| crystal | symmetry | method | result |
|---|---|---|---|
| La2Cu4Ga3Ge | P-4m2 | r2SCAN | mean Bader charge (La) 1.53 e; mean Bader charge (Cu) -0.46 e; mean Bader charge (Ga) -0.25 e; mean Bader charge (Ge) -0.48 e |
| La2Nb2N5 | C2/m, no. 12 | r2SCAN | mean Bader charge (La) 1.90 e; mean Bader charge (Nb) 2.18 e; mean Bader charge (N) -1.63 e |
| Ba2Au | C2/m | r2SCAN+rVV10 | mean Bader charge (Ba) 0.79 e; mean Bader charge (Au) -1.59 e |
| Ta6Nb3Au | P21/m, no. 11 | r2SCAN | mean Bader charge (Ta) 0.19 e; mean Bader charge (Nb) 0.16 e; mean Bader charge (Au) -1.60 e |
| Y2Cu3AgGa4 | P-4m2, no. 115 | r2SCAN | mean Bader charge (Y) 1.73 e; mean Bader charge (Cu) -0.61 e; mean Bader charge (Ag) -0.63 e; mean Bader charge (Ga) -0.24 e |
| Ba3Ag4In4 | C2/m, no. 12 | r2SCAN | mean Bader charge (Ba) 1.27 e; mean Bader charge (Ag) -0.65 e; mean Bader charge (In) -0.30 e |
| PbAuF4 | P-1, no. 2 | r2SCAN+rVV10 | mean Bader charge (Pb) 1.65 e; mean Bader charge (Au) 1.06 e; mean Bader charge (F) -0.68 e |
| SrSc2In9 | P4/mmm, no. 123 | r2SCAN | mean Bader charge (Sr) 1.22 e; mean Bader charge (Sc) 1.38 e; mean Bader charge (In) -0.44 e |
| Zr4SnTe5 | C2/m, no. 12 | r2SCAN+rVV10 | mean Bader charge (Zr) 1.61 e; mean Bader charge (Sn) -1.53 e; mean Bader charge (Te) -0.99 e |
| double perovskite Ba2ZnMoO6 | - | r2SCAN | mean Bader charge (Ba) 1.61 e; mean Bader charge (Zn) 1.39 e; mean Bader charge (Mo) 2.82 e; mean Bader charge (O) -1.24 e |
| MoCo5 | P-62m, no. 189 | r2SCAN | mean Bader charge (Mo) 0.61 e; mean Bader charge (Co) -0.12 e |
| C7H7Cl2NO2S | P-1, no. 2 | r2SCAN+rVV10 | mean Bader charge (C) 0.07 e; mean Bader charge (H) 0.16 e; mean Bader charge (O) -1.39 e; mean Bader charge (N) -1.49 e; mean Bader charge (S) 3.18 e; mean Bader charge (Cl) -0.23 e |
| Cs2K2TiO4 | I-42m, no. 121 | r2SCAN+rVV10 | mean Bader charge (Cs) 0.82 e; mean Bader charge (K) 0.81 e; mean Bader charge (Ti) 2.12 e; mean Bader charge (O) -1.35 e |
| SrAg3Ge | P4/nmm, no. 129 | r2SCAN | mean Bader charge (Sr) 1.42 e; mean Bader charge (Ag) -0.31 e; mean Bader charge (Ge) -0.48 e |
| Ba2CeReO6 | C2/m | r2SCAN+U | mean Bader charge (Ba) 1.58 e; mean Bader charge (Ce) 2.25 e; mean Bader charge (Re) 2.34 e; mean Bader charge (O) -1.29 e |
| Hf2AsSe2 | R-3m, no. 166 | r2SCAN+rVV10 | mean Bader charge (Hf) 1.89 e; mean Bader charge (As) -1.74 e; mean Bader charge (Se) -1.02 e |